DFT results

According to rev-vdW-DF2, the reaction cyclo[CCHCHCHCH]* → cyclo[CCCHCHCH]* + H* on Al/Sc-terminated Al3Sc(111) precovered with 13.8 Al per nm² (slab cell with a surface area of 1.16 nm²) (remark: this method missed its lab check on clean surfaces' barriers; the surface itself rearranges; an adsorbed state may be short-lived) has a reverse barrier height, E_b,rev, from products at infinite separation on the surface of 0.79 eV. According to rev-vdW-DF2, O2* → 2 O* on O-precovered Rh(211) (16.9 O/nm²) (slab cell with a surface area of 1.07 nm²) (remark: this method missed its lab check on clean surfaces' barriers; the surface itself rearranges; an adsorbed state may be short-lived; the layer has a lower arrangement that the search missed; may include a further rebuilding of the surface; the layer is metastable; the products may have a lower form, or attract) has a reverse barrier height, E_b,rev, from products at infinite separation on the surface of 0.81 eV. At the rev-vdW-DF2 level, MoO2Br2* → MoOBr2* + O* on Mo(110) precovered with 8.0 O/nm² (slab cell with a surface area of 1.12 nm²) (remark: this method missed its lab check on clean surfaces' barriers; the barrier may be far too high, as the path may not begin at the reactant's lowest pose; the saddle has no imaginary mode on a rigid slab; the layer rearranges into a higher form than its reference, and a lower one may exist) shows a reverse barrier height, E_b,rev, from products at infinite separation on the surface of 0.43 eV, an E_TS − E(gas-phase reactant) of -3.34 eV and a change in transition-state energy from the clean surface, with both energies relative to the gas of 1.74 eV. According to RPBE//rev-vdW-DF2, the reaction MoBr* → Mo* + Br* on Si-terminated tetragonal MoSi2(112) precovered with 7.3 Si per nm² (slab cell with a surface area of 1.24 nm²) (remark: the surface itself rearranges; the layer rearranges into a lower form than its reference; the search may have missed a lower arrangement of the layer; only an estimate, as no saddle converged) has a reverse barrier height, E_b,rev, from products at infinite separation on the surface of 0.39 eV. At the r2SCAN+rVV10//rev-vdW-DF2 level, the reaction CuCl* → Cu* + Cl* on Al-terminated θ-CuAl2(001) precovered with 2.7 Al per nm² (1.46 nm² cell) (remark: the same calculation in rev-vdW-DF2 missed its lab check on clean surfaces' barriers; the saddle has no imaginary mode on a rigid slab) shows a reverse barrier height, E_b,rev, from products at infinite separation on the surface of 0.48 eV and an E_TS − E(gas-phase reactant) of -4.35 eV. According to RPBE//rev-vdW-DF2, CH2CHC* → CH2* + CHC* on Co/Si-terminated CoSi(100) with 15.4 Si/nm² preadsorbed (slab cell with a surface area of 1.17 nm²) (remark: the surface itself rearranges; the barrier may be too high, as the path starts above the reactants' lowest state) has a reverse barrier height, E_b,rev, from products at infinite separation on the surface of 2.69 eV. According to rev-vdW-DF2, the elementary step RuOF* → RuO* + F* on Zn-covered Ru(0001) with 13.8 preadsorbed Zn atoms per nm² (slab cell with a surface area of 1.02 nm²) (remark: this method missed its lab check on clean surfaces' barriers; the surface itself rearranges) has a reverse barrier height, E_b,rev, from products at infinite separation on the surface of 0.71 eV. At the RPBE//rev-vdW-DF2 level, the elementary step RuCl(CO)* → RuCl* + CO* over the Al termination of RuAl(100) in the presence of preadsorbed iodine (5.6 atoms/nm²) (slab cell with a surface area of 1.07 nm²) (remark: the surface itself rearranges; the barrier may be too high, as the path starts above the reactants' lowest state; the saddle has no imaginary mode on a rigid slab) shows a reverse barrier height, E_b,rev, from products at infinite separation on the surface of 0.80 eV. At the RPBE//rev-vdW-DF2 level, CO2* → CO* + O* on Ir(111) precovered with 9.7 O/nm² (slab cell with a surface area of 1.03 nm²) (remark: the layer rearranges into a higher form than its reference, and a lower one may exist; the search may have missed a lower arrangement of the layer) shows a reverse barrier height, E_b,rev, from products at infinite separation on the surface of 0.80 eV, an E_TS − E(gas-phase reactant) of 2.57 eV and a change in transition-state energy from the clean surface, with both energies relative to the gas of 1.47 eV. According to rev-vdW-DF2, the reaction Ni(Me-amd)* → Ni* + Me-amd* on Al/Ni-terminated NiAl(110) precovered with 4.3 CN per nm² (0.94 nm² cell, Me-amd: N,N'-dimethylacetamidinate) (remark: this method missed its lab check on clean surfaces' barriers; the layer rearranges into a higher form than its reference, and a lower one may exist; the saddle has no imaginary mode on a rigid slab; the search may have missed a lower arrangement of the layer) has a reverse barrier height, E_b,rev, from products at infinite separation on the surface of 0.64 eV. According to rev-vdW-DF2, Si2H6* → SiH3SiH2* + H* on Si-terminated C54-TiSi2(111) with 8.8 Br/nm² preadsorbed (slab cell with a surface area of 1.36 nm²) (remark: this method missed its lab check on clean surfaces' barriers; the surface itself rearranges; the layer rearranges into a higher form than its reference, and a lower one may exist; an adsorbed state may be short-lived; the layer has a lower arrangement that the search missed; the search may have missed a lower arrangement of the layer; may include a further rebuilding of the surface; the layer is metastable) has a reverse barrier height, E_b,rev, from products at infinite separation on the surface of 1.25 eV. According to rev-vdW-DF2, the reaction NH* + O* → OH* + N* on Si-terminated CoSi2(111) precovered with 5.4 SiCl per nm² (slab cell with a surface area of 1.12 nm²) (remark: this method missed its lab check on clean surfaces' barriers; the products may have a lower form, or attract; only an estimate, as no saddle converged; the top lies below the separated reactants or products) has a reverse barrier height, E_b,rev, from products at infinite separation on the surface of -0.27 eV.